1. ZrWGe (P4/nmm): revTPSS formation energy per atom -0.53 eV atom⁻¹